ωB97X-D3(BJ) run on gas-phase formation of SiH2IN(CH3)2 and HI from SiH2I2 and HN(CH3)2 by protonolysis finished: Si-N bond length in the first product (bond formed by the reaction) = 1.70 Å, Mayer bond order of the new Si-N bond in the first product = 1.20, Hirshfeld charge of Si in the first product = 0.32 e, new H–I bond length in the second product = 1.61 Å, Mayer bond index for the H-I bond formed in the second product = 0.99
B3LYP-D4/C-PCM run on the second intermediate in the aqueous cleavage of the Si-N bond of SiF3-NHSi(NH2)3 (a cluster model of silicon nitride) by water (helped by H3PO4), 3 further explicit waters, etchant at 1 mol/L, associative path; at this point: adduct finished: Si–N(leaving group) distance = 1.739 Å, length of the new Si-O bond = 1.676 Å, entering group–reaction centre–leaving group bond angle = 125 degrees
B3LYP-D4/C-PCM run on third transition state for cleavage of the Si–N bond in the SiCN cluster model SiF3-N(CH3)SiH3 by OH⁻ in aqueous solution, 3 further explicit waters, etchant at 1 mol/L, associative path; at this point: H transfer finished: Si–N(leaving group) distance = 2.026 Å, magnitude of the imaginary vibrational frequency = 252 cm-1
ωB97X-D3(BJ) run on transition state of the gas-phase ligand exchange Ti(N(CH3)2)4 + SiH2Cl2 → TiH(N(CH3)2)3 + SiHCl2N(CH3)2, singlet path, step 2 of 2 finished: separation of the silicon and nitrogen atoms between which the reaction forms a bond = 1.73 Å, Si-N Mayer bond order (bond formed by the reaction) = 1.04
B3LYP-D4/C-PCM run on third intermediate in the aqueous cleavage of the Si-N bond of SiF3-N(CH3)SiH3 (a cluster model of SiCN) by water (helped by H3PO4), 3 further explicit waters, etchant at 1 mol/L, associative path; at this point: adduct finished: Si–N(leaving group) distance = 1.961 Å
B3LYP-D4/C-PCM run on first intermediate on the reaction path for Si–N cleavage by HF2⁻(aq) in SiBN modeled as the SiF3-NHBH2 cluster, 3 further explicit waters, etchant at 1 mol/L, associative path; at this point: adduct finished: Si–N(leaving group) distance = 1.744 Å
B3LYP-D4/C-PCM run on second intermediate species in Si–N bond rupture via HF attack on SiF3-NHSiF3 (a molecular model of silicon nitride) in water, 3 further explicit waters, etchant at 1 mol/L, associative path; at this point: adduct finished: Si–N(leaving group) distance = 1.793 Å, length of the new Si-O bond = 1.996 Å, entering group–reaction centre–leaving group bond angle = 88 degrees
B3LYP-D4/C-PCM run on fourth transition state in the aqueous cleavage of the Si-N bond of SiF3-NHSiH3 (a cluster model of silicon nitride) by water (helped by H2SO4), 3 further explicit waters, etchant at 1 mol/L, its parts already together, associative path; at this point: Si-O breaks and H transfer finished: Si–N(leaving group) distance = 1.931 Å, magnitude of the imaginary vibrational frequency = 70 cm-1
B3LYP-D4/C-PCM run on the second intermediate in the aqueous cleavage of the Si-N bond of Si(NH2)(OH)2-NH2 (a cluster model of silicon nitride) by water (helped by H3PO4), 3 further explicit waters, etchant at 1 mol/L, associative path; at this point: adduct finished: Si–N(leaving group) distance = 1.742 Å